Simulation summary

Crystal, Symmetry, Case, Functional, Result
IrPtO4, Cmmm, +2% uniaxial strain along [100], MACE-MPA-0 (machine-learned potential), strain energy 3.671 meV atom⁻¹; axial stress under uniaxial loading (tensile positive) 5.119 GPa
Ga3NO3, P63/m, "+1% biaxial strain in the (0001) plane, other dimensions held", PET-OMAD-S (machine-learned potential), strain energy 2.615 meV atom⁻¹; ⟨σ_∥⟩ (tension positive) 3.162 GPa
iron distannide (FeSn2), Fmmm, uniaxial strain ∥ [001]: -1%, SevenNet-0 (machine-learned potential), strain energy 0.471 meV atom⁻¹; axial stress under uniaxial loading (tensile positive) -0.776 GPa
Rb3CsCl3I, Pm-3m, uniaxial strain ∥ [110]: -2%, SevenNet-l3i5 (machine-learned potential), strain energy 0.200 meV atom⁻¹; axial stress under uniaxial loading (tensile positive) -0.075 GPa
Nb3WO8, P2/m, uniaxial strain ∥ [010]: -1%, PET-MAD-S 1.6 (machine-learned potential), strain energy 0.914 meV atom⁻¹; axial stress under uniaxial loading (tensile positive) -2.570 GPa
SiGeC14, Imm2, biaxially strained by -0.75% in the (100) plane, CHGNet 0.3.0 (machine-learned potential), strain energy 1.802 meV atom⁻¹; ⟨σ_∥⟩ (tension positive) -5.659 GPa
tausonite (strontium titanate), -, biaxially strained by +0.8% in the (001) plane, rigid-ion Morse (force field), strain energy 1.204 meV atom⁻¹; ⟨σ_∥⟩ (tension positive) 1.973 GPa
Cs2LiSbBr6, Amm2, +1.5% shear strain between [001] and [100], DFT-PBE, strain energy 0.099 meV atom⁻¹; shear component of the stress tensor 0.071 GPa